Computed values

Compound & Space group & System & Theory & Result \\
\hline
TiMo$_{7}$ & P2/m, #10 & +5.4% shear deformation between [100] and [010] & PET-OMAD-S (machine-learned potential) & energy relative to the unstrained structure 13.82 meV/atom; τ 5.420 GPa \\
ordered In$_{0.75}$Ga$_{0.25}$Se & I$\bar{4}$2m, #121 & +1.5% [001] uniaxial strain & r2SCAN & energy relative to the unstrained structure 1.257 meV/atom; uniaxial stress (+ tensile, − compressive) 1.018 GPa \\